Calculated properties

bixbyite indium oxide, Fᵢ-Hf_In associate, charge +1, spin 1/2, on the In site with 6 O at a mean 2.19 Å, about C1 symmetry, nucleus: F with 1 Hf at 2.07 Å, 1 In at 2.17 Å and 1 O at 2.23 Å, part of the defect, 2.23 Å from the atom with the most spin
functional: HSE06
remark: a lower, rearranged state exists
site spin magnetisation (Voronoi-cell integration): 0.069 electrons
site-projected net spin of s character (PAW sphere): 0.002 electrons
p contribution to the site's PAW-sphere spin magnetisation: 0.067 electrons

α-alumina, Zr_Al-Cl_O associate, charge +1, spin 1/2, about C1 symmetry, nucleus: Zr with 5 O at 2.01 to 2.27 Å and 1 Cl at 2.39 Å, part of the defect and with the most spin
functional: r2SCAN on HSE06 geometries
site spin magnetisation (Voronoi-cell integration): 0.673 electrons

hexagonal La2O3 (P-3m1), Ni on La's site, charge -2, spin 1/2, about C1 symmetry, nucleus: La with 7 O at 2.37 to 2.74 Å and 1 Ni at 3.00 Å, 3.0 Å from the atom with the most spin
functional: DD-PBE0 on HSE06 geometries
site spin magnetisation (Voronoi-cell integration): -0.007 electrons

alpha-quartz SiO2 (P3221), Al on Si's site next to Hf on Si's site, charge 0, spin 1/2, about C1 symmetry, nucleus: Si with 4 O at 1.60 to 1.62 Å, 4.75 Å from the atom with the most spin
functional: DD-PBE0 on HSE06 geometries
remark: HSE06, which gave the structure, may spread the hole too far
site spin magnetisation (Voronoi-cell integration): 0.000 electrons

zinc-blende GaAs (F-43m), Ag on Ga's site, charge -1, spin 1/2, about C1 symmetry, nucleus: Ga with 4 As at 2.42 to 2.46 Å, 2.42 Å from the atom with the most spin
functional: HSE06
remark: sensitive to the k-mesh
site spin magnetisation (Voronoi-cell integration): 0.003 electrons
site-projected net spin of s character (PAW sphere): -0.003 electrons
p contribution to the site's PAW-sphere spin magnetisation: -0.004 electrons
d-projected spin magnetization within the atom's PAW sphere: 0.006 electrons

germanium, P_Ge-Bi_Ge associate, at the measured lattice, charge +1, spin 1/2, about Cs symmetry, nucleus: P with 3 Ge at 2.37 to 2.38 Å and 1 Bi at 2.76 Å, part of the defect and with the most spin
functional: DD-PBE0 on HSE06 geometries
remark: this charge is never the stable one
site spin magnetisation (Voronoi-cell integration): 0.188 electrons

rutile SnO2 (P42/mnm), Al on Sn's site next to Ta on Sn's site, charge +1, spin 1/2, about Cs symmetry, nucleus: Ta with 6 O at 1.92 to 2.06 Å, part of the defect, 4.7 Å from the atom with the most spin
functional: DD-PBE0 on HSE06 geometries
site spin magnetisation (Voronoi-cell integration): 0.000 electrons

4H-silicon carbide, Hᵢ-Be_Si associate, 4H polytype, charge 0, spin 1/2, on the quasi-cubic site of Si, about C1 symmetry, nucleus: Si with 4 C at 1.87 to 1.92 Å, 1.87 Å from the atom with the most spin
functional: r2SCAN on HSE06 geometries
site spin magnetisation (Voronoi-cell integration): 0.002 electrons

aluminum nitride, point defect Ir_Al, charge 0, spin 1, about C3v symmetry, nucleus: Ir with 4 N at 2.06 to 2.07 Å, part of the defect and with the most spin
functional: DD-PBE0 on HSE06 geometries
site spin magnetisation (Voronoi-cell integration): 1.224 electrons

cubic Y2O3 (Ia-3), Ge on Y's site next to Ge on Y's site, charge -1, spin 1/2, on the Y site with 6 O at a mean 2.28 Å and the Y site with 6 O at a mean 2.28 Å, about C1 symmetry, nucleus: Y with 6 O at 2.22 to 2.32 Å, 3.83 Å from the atom with the most spin
functional: DD-PBE0 on HSE06 geometries
remark: this charge is never the stable one
site spin magnetisation (Voronoi-cell integration): 0.007 electrons

tetragonal strontium titanate (I4/mcm), point defect Os_Ti, charge -1, spin 1/2, about C4h symmetry, nucleus: Os with 6 O at 1.99 to 2.02 Å, part of the defect and with the most spin
functional: HSE06
remark: some of the distortion may be the host's own
site spin magnetisation (Voronoi-cell integration): 0.769 electrons
site-projected net spin of s character (PAW sphere): 0.036 electrons
p contribution to the site's PAW-sphere spin magnetisation: 0.006 electrons
d-projected spin magnetization within the atom's PAW sphere: 0.775 electrons
f-orbital spin population in the atom's PAW sphere: -0.005 electrons

m-hafnium oxide, La_Hf-La_Hf associate, charge -1, spin 1/2, about C1 symmetry, nucleus: Hf with 7 O at 2.06 to 2.20 Å, 2.16 Å from the atom with the most spin
functional: DD-PBE0 on HSE06 geometries
remark: this charge is never the stable one
site spin magnetisation (Voronoi-cell integration): -0.015 electrons